gas-phase abstraction ScCp2Cl + H → ScCp2 + HCl | ωB97X-D3(BJ) | Hirshfeld stockholder charge on the first product's scandium atom 0.34 e | length of the newly formed H–Cl bond in the second product 1.28 Å | Mayer bond order of the new H-Cl bond in the second product 0.99